Calculated properties

crystal; case; functional; remark; result
aqueous cleavage of the Si-H bond of SiH3-H by F⁻ with NH4⁺; 3 further explicit waters, etchant at 1 mol/L, its parts already together, associative path; PBE0-D3(BJ)/SMD//B3LYP-D4; "this method missed its lab check; the change with temperature is unreliable"; lg(k/s⁻¹) per bond from Eyring theory at 80 °C and c(preassociated etchant) = 1 mol/L -0.1
F⁻ attack on a Si(GeH3)(OH)2-GeH3 cluster representing SiGe with Si–Ge bond rupture in aqueous medium; no further explicit waters, etchant at 1 mol/L, associative path; PBE0-D3(BJ)/SMD//B3LYP-D4; "this method missed its lab check; the change with temperature is unreliable; with so few waters the barrier may be far off; ωB97M-V's barriers for Ge and SiGe are far above those from measured etch rates"; log10 of the Eyring rate constant per bond (s⁻¹) at 80 °C and 1 M etchant 8.6
the aqueous cleavage of the Si-N bond of Si(NH2)2F-NH2 (a cluster model of silicon nitride) by water (helped by H3PO4); 3 further explicit waters, etchant at 1 mol/L, associative path; r²SCAN-D4/SMD//B3LYP-D4; "this method missed its lab check; the change with temperature is unreliable; another of the molecules may react from a side branch more easily; ωB97M-V's Si-N barriers are far below those from measured etch rates"; "log10 of the Eyring rate constant per bond (s⁻¹) at 80 °C and 1 M etchant 5.9; log10 of the Eyring rate constant per bond (s⁻¹) at 160 °C and 1 M etchant 7.1"
the aqueous cleavage of the Ti-O bond of Ti(OH)3-OSi(OH)3 (a cluster model of a silicate of Ti) by HCl; 3 further explicit waters, etchant at 1 mol/L, its parts already together, a path on which the metal first binds the new group; LC-ωPBE-D3(BJ)/SMD//B3LYP-D4; "this method missed its lab check; the change with temperature is unreliable; the metal has fewer neighbors than in many solids, so may react far more easily than its film; the metal may hold too few waters; ωB97M-V's barriers on metals are below measured ones; forms with a further bridge, which can be much lower, were left out"; lg(k/s⁻¹) per bond from Eyring theory at 80 °C and c(preassociated etchant) = 1 mol/L 8.2
the aqueous cleavage of the Nb-N bond of NbO(OH)2-NHNbO(OH)2 (a cluster model of the oxidised surface of a nitride of Nb) by HF2⁻; 3 further explicit waters, etchant at 1 mol/L, a path on which the metal first binds the new group; ωB97M-V/SMD//B3LYP-D4; "this method missed its lab check; the change with temperature is unreliable; the vibrations don't confirm a saddle; the metal has fewer neighbors than in many solids, so may react far more easily than its film; the metal may hold too few waters; ωB97M-V's barriers on metals are below measured ones; forms with a further bridge, which can be much lower, were left out"; log10 of the Eyring rate constant per bond (s⁻¹) at 80 °C and 1 M etchant 7.8
aqueous Si(OH)3-OSi(OH)3 + H3PO4 reaction (Si–O cleavage, SiO2 cluster model); 6 further explicit waters, etchant at 1 mol/L, associative path; PBE0-D3(BJ)/SMD//B3LYP-D4; "this method missed its lab check; the change with temperature is unreliable"; "log10 of the Eyring rate constant per bond (s⁻¹) at 80 °C and 1 M etchant 1.9; log10 of the Eyring rate constant per bond (s⁻¹) at 160 °C and 1 M etchant 1.6"
OH⁻-mediated scission of the Si–O bond of the SiO2 cluster model Si(OSiH3)2(OH)-OH in water; 3 further explicit waters, etchant at 1 mol/L, associative path; PBE0-D3(BJ)/SMD//B3LYP-D4; "this method missed its lab check; the change with temperature is unreliable"; log10 of the Eyring rate constant per bond (s⁻¹) at 80 °C and 1 M etchant 3.2
SiGe oxide etching by acid hydrolysis with H3O⁺(aq) (cluster Ge(OH)3-OSiH3, Ge-O bond broken); 6 further explicit waters, etchant at 1 mol/L, associative path; ωB97M-V/C-PCM//B3LYP-D4; "this method missed its lab check; the change with temperature is unreliable; probably too high, as the hydronium must stay beside the bond"; "log10 of the Eyring rate constant per bond (s⁻¹) at 80 °C and 1 M etchant 3.8; log10 of the Eyring rate constant per bond (s⁻¹) at 160 °C and 1 M etchant 3.5"
the aqueous cleavage of the Si-O bond of Si(OSiH3)(OH)2-OSiH3 (a cluster model of SiO2) by H3PO4 with H3O⁺; 3 further explicit waters, etchant at 1 mol/L, its parts already together, associative path; ωB97M-V/C-PCM//B3LYP-D4; "this method missed its lab check; the change with temperature is unreliable"; "lg(k/s⁻¹) per bond from Eyring theory at 80 °C and c(preassociated etchant) = 1 mol/L -1.1; lg(k/s⁻¹) per bond from Eyring theory at 160 °C and c(preassociated etchant) = 1 mol/L -0.9"
SiH(SiH3)(OH)-H + F⁻ (aqueous Si-H cleavage, Si cluster model); 3 further explicit waters, etchant at 1 mol/L, associative path; PBE0-D3(BJ)/SMD//B3LYP-D4; "this method missed its lab check; the change with temperature is unreliable"; log10 of the Eyring rate constant per bond (s⁻¹) at 80 °C and 1 M etchant -0.1
wet-etch step in which HF and H3O⁺ in water jointly break the In-O bond of the In2O3 cluster model In(OH)F(H2O)-OIn(OH)2(H2O); 3 further explicit waters, etchant at 1 mol/L, its parts already together, a path on which the metal first binds the new group; ωB97M-V/SMD//B3LYP-D4; "this method missed its lab check; a structure keeps a stray imaginary mode; the metal has fewer neighbors than in many solids, so may react far more easily than its film; the metal may hold too few waters; ωB97M-V's barriers on metals are below measured ones; forms with a further bridge, which can be much lower, were left out"; lg(k/s⁻¹) per bond from Eyring theory at 25 °C and c(preassociated etchant) = 1 mol/L 3.9
aqueous cleavage of the Si-H bond of SiH(NH2)2-H (a cluster model of hydrogen-rich nitride or polysilazane) by F⁻; 3 further explicit waters, etchant at 1 mol/L, associative path; ωB97M-V/C-PCM//B3LYP-D4; "this method missed its lab check; the change with temperature is unreliable"; log10 of the Eyring rate constant per bond (s⁻¹) at 80 °C and 1 M etchant -1.0
aqueous Si(GeH3)3-OH + HF reaction (Si–O cleavage, SiGe cluster model); 3 further explicit waters, etchant at 1 mol/L, associative path; ωB97M-V/C-PCM//B3LYP-D4; "this method missed its lab check; the change with temperature is unreliable"; log10 of the Eyring rate constant per bond (s⁻¹) at 80 °C and 1 M etchant 0.8
cleavage of the Sc–O bond by aqueous HF2⁻ in the Sc(OH)F(H2O)-OSc(OH)2(H2O) cluster model of Sc2O3; 3 further explicit waters, etchant at 1 mol/L, a path on which the metal first binds the new group; ωB97M-V/SMD//B3LYP-D4; "this method missed its lab check; the metal has fewer neighbors than in many solids, so may react far more easily than its film; the metal may hold too few waters; ωB97M-V's barriers on metals are below measured ones; forms with a further bridge, which can be much lower, were left out"; log10 of the Eyring rate constant per bond (s⁻¹) at 25 °C and 1 M etchant 3.5
the aqueous cleavage of the Si-O bond of Si(OSiH3)(OH)2-OSiH3 (a cluster model of SiO2) by HF2⁻; 2 further explicit waters, etchant at 1 mol/L, associative path; DLPNO-CCSD(T)/CBS//B3LYP-D4 plus ωB97M-V/SMD solvation; "this method missed its lab check; the change with temperature is unreliable"; log10 of the Eyring rate constant per bond (s⁻¹) at 80 °C and 1 M etchant 4.4
Si-O bond breaking in the Al silicate model anion Si(OH)3-OAl(OH)3⁻ by OH⁻ in aqueous solution; 3 further explicit waters, etchant at 1 mol/L, associative path; ωB97M-V/C-PCM//B3LYP-D4; "this method missed its lab check; the change with temperature is unreliable; continuum solvation is poor at so high a charge; the metal has fewer neighbors than in many solids, so may react far more easily than its film; the metal may hold too few waters; forms with a further bridge, which can be much lower, were left out"; log10 of the Eyring rate constant per bond (s⁻¹) at 80 °C and 1 M etchant 0.6
aqueous reaction of the OH⁻ ion with NbO(OH)2-NHNbO(OH)2 (a model cluster for the oxidised surface of niobium nitride) that breaks the Nb–N bond; 3 further explicit waters, etchant at 1 mol/L, hydrolysis; ωB97M-V/C-PCM//B3LYP-D4; "this method missed its lab check; the change with temperature is unreliable; the metal has fewer neighbors than in many solids, so may react far more easily than its film; the metal may hold too few waters; ωB97M-V's barriers on metals are below measured ones; forms with a further bridge, which can be much lower, were left out"; log10 of the Eyring rate constant per bond (s⁻¹) at 80 °C and 1 M etchant 9.9
aqueous cleavage of the Si-O bond of Si(CH3)(OH)2-OH (a cluster model of a low-k organosilicate) by OH⁻; 3 further explicit waters, etchant at 1 mol/L, associative path; ωB97M-V/C-PCM//B3LYP-D4; "this method missed its lab check; the change with temperature is unreliable"; log10 of the Eyring rate constant per bond (s⁻¹) at 80 °C and 1 M etchant 4.2
aqueous cleavage of the Ge-O bond of Ge(GeH3)(OH)2-OGeH3 (a cluster model of germanium's native oxide) by acid hydrolysis with H3O⁺; 3 further explicit waters, etchant at 1 mol/L, associative path; LC-ωPBE-D3(BJ)/SMD//B3LYP-D4; "this method missed its lab check; the change with temperature is unreliable; probably too high, as the hydronium must stay beside the bond"; "log10 of the Eyring rate constant per bond (s⁻¹) at 80 °C and 1 M etchant 4.2; log10 of the Eyring rate constant per bond (s⁻¹) at 160 °C and 1 M etchant 3.8"
the aqueous cleavage of the Si-O bond of SiF3-OAl(OH)3⁻ (a cluster model of a silicate of Al) by water (helped by H3PO4); 3 further explicit waters, etchant at 1 mol/L, associative path; r²SCAN-D4/SMD//B3LYP-D4; "this method missed its lab check; the change with temperature is unreliable; the vibrations don't confirm a saddle; the metal has fewer neighbors than in many solids, so may react far more easily than its film; the metal may hold too few waters; forms with a further bridge, which can be much lower, were left out"; "log10 of the Eyring rate constant per bond (s⁻¹) at 80 °C and 1 M etchant 6.6; log10 of the Eyring rate constant per bond (s⁻¹) at 160 °C and 1 M etchant 5.6"
aqueous cleavage of the Si-H bond of Si(CH3)3-H (a cluster model of hydrogen-rich SiC or SiCO) by F⁻; 3 further explicit waters, etchant at 1 mol/L, associative path; ωB97M-V/C-PCM//B3LYP-D4; "this method missed its lab check; the change with temperature is unreliable"; log10 of the Eyring rate constant per bond (s⁻¹) at 80 °C and 1 M etchant -4.1
Si–O bond cleavage by aqueous H2F3⁻ at Si(OH)2-O in the Si(OH)2O(SiH2O)2 ring (a cluster model of strained SiO2); 3 further explicit waters, etchant at 1 mol/L, associative path; r²SCAN-D4/SMD//B3LYP-D4; "this method missed its lab check; the change with temperature is unreliable"; log10 of the Eyring rate constant per bond (s⁻¹) at 80 °C and 1 M etchant 5.2
aqueous oxidation of the Si-As bond of SiH2(OH)-AsH2 (a cluster model of arsenic-doped silicon) by ClO⁻; 3 further explicit waters, etchant at 1 mol/L, one-step oxidation; DLPNO-CCSD(T)/CBS//B3LYP-D4 plus ωB97M-V/SMD solvation; "this method missed its lab check; the change with temperature is unreliable; only the oxidant's O transfer was searched, and its Cl transfer may be much faster"; log10 of the Eyring rate constant per bond (s⁻¹) at 80 °C and 1 M etchant 5.4
the aqueous cleavage of the Si-Br bond of Si(SiH3)3-Br (a cluster model of silicon after a halogen's etch) by OH⁻; 4 further explicit waters, etchant at 1 mol/L, direct path with no adduct; ωB97M-V/C-PCM//B3LYP-D4; "this method missed its lab check; the change with temperature is unreliable; rough, as its top isn't a saddle"; log10 of the Eyring rate constant per bond (s⁻¹) at 80 °C and 1 M etchant 6.6
the aqueous cleavage of the Si-Si bond of Si(OH)3-SiH(SiH3)2 (a cluster model of silicon) by water; 3 further explicit waters, in pure water, associative path; PBE0-D3(BJ)/SMD//B3LYP-D4; "this method missed its lab check; the change with temperature is unreliable"; "decadic logarithm of the Eyring–Polanyi rate per bond in s⁻¹ at 80 °C in neat water -0.5; decadic logarithm of the Eyring–Polanyi rate per bond in s⁻¹ at 160 °C in neat water 0.2"
oxidation of the Si-Si linkage in SiH2F-SiH3 (a molecular model of silicon) in aqueous media with H2SO5 as the oxidant; 3 further explicit waters, etchant at 1 mol/L, its parts already together, multistep oxidation; PBE0-D3(BJ)/SMD//B3LYP-D4; "this method missed its lab check; the change with temperature is unreliable"; "lg(k/s⁻¹) per bond from Eyring theory at 80 °C and c(preassociated etchant) = 1 mol/L -0.6; lg(k/s⁻¹) per bond from Eyring theory at 130 °C and c(preassociated etchant) = 1 mol/L 0.0"
Si–Si bond scission by HF2⁻ in water for the silicon model cluster SiH(SiH3)2–SiH3; 6 further explicit waters, etchant at 1 mol/L, associative path; LC-ωPBE-D3(BJ)/SMD//B3LYP-D4; "this method missed its lab check; the change with temperature is unreliable; rough, as its top isn't a saddle"; log10 of the Eyring rate constant per bond (s⁻¹) at 80 °C and 1 M etchant -9.7
two-HF pathway for Si–N cleavage of the silicon nitride model cluster Si(NH2)2(OH)-N(SiH3)2 in water; 3 further explicit waters, etchant at 1 mol/L, its parts already together, associative path; LC-ωPBE-D3(BJ)/SMD//B3LYP-D4; "this method missed its lab check; the change with temperature is unreliable; probably overstates the barrier, as another protonated group would leave first; ωB97M-V's Si-N barriers are far below those from measured etch rates"; lg(k/s⁻¹) per bond from Eyring theory at 80 °C and c(preassociated etchant) = 1 mol/L 1.4
H3O⁺-mediated Si–O bond hydrolysis in Si(OH)F2–OSiH3 (SiO2 cluster model) in aqueous solution; 2 further explicit waters, etchant at 1 mol/L, associative path; ωB97M-V/C-PCM//B3LYP-D4; "this method missed its lab check; the change with temperature is unreliable; probably too high, as the hydronium must stay beside the bond"; "log10 of the Eyring rate constant per bond (s⁻¹) at 80 °C and 1 M etchant -1.3; log10 of the Eyring rate constant per bond (s⁻¹) at 160 °C and 1 M etchant -0.5"
cleavage of the Si–O bond by aqueous HF2⁻ in the Si(OH)2F-OSiH3 cluster model of SiO2; 1 further explicit water, etchant at 1 mol/L, associative path; DLPNO-CCSD(T)/CBS//B3LYP-D4 plus ωB97M-V/SMD solvation; "this method missed its lab check; the change with temperature is unreliable; with so few waters the barrier may be far off"; log10 of the Eyring rate constant per bond (s⁻¹) at 80 °C and 1 M etchant 6.4
the aqueous oxidation of the Si-Si bond of SiF3-SiH2SiH3 (a cluster model of silicon) by H2O2; 3 further explicit waters, etchant at 1 mol/L, multistep oxidation; PBE0-D3(BJ)/SMD//B3LYP-D4; "this method missed its lab check; the change with temperature is unreliable"; log10 of the Eyring rate constant per bond (s⁻¹) at 80 °C and 1 M etchant 4.6
Si–N bond cleavage by aqueous OH⁻ in the silicon nitride cluster model Si(NH2)3-NH2; no further explicit waters, etchant at 1 mol/L, associative path; PBE0-D3(BJ)/SMD//B3LYP-D4; "this method missed its lab check; the change with temperature is unreliable; with so few waters the barrier may be far off; ωB97M-V's Si-N barriers are far below those from measured etch rates"; log10 of the Eyring rate constant per bond (s⁻¹) at 80 °C and 1 M etchant 0.2